DFT results

Task: estimate the PBEsol result for SnV₈ (#139) (remark: without LO-TO splitting).
Answer: highest-frequency Γ mode without LO–TO splitting 341 cm⁻¹

Task: estimate the MACE-MPA-0 (machine-learned potential) result for BaLaNi2As2 (P-3m1) (remark: without LO-TO splitting).
Answer: highest-frequency Γ mode without LO–TO splitting 200 cm⁻¹

Q: What does rVV10 give for TiHf₃S₄Se₄ (#6) (remark: without LO-TO splitting)?
A: The highest-frequency Γ mode without LO–TO splitting is 308 cm⁻¹.

Task: estimate the PET-OMAD-S (machine-learned potential) result for SnNb₂Hf (#11) (remark: doubtful; without LO-TO splitting).
Answer: highest-frequency Γ mode without LO–TO splitting 237 cm⁻¹